DFT results

Task: estimate the DFT-r2SCAN result for orthorhombic barium magnesium tetrafluoride (Cmc2₁).
Answer: ΔHf -4.02 eV atom⁻¹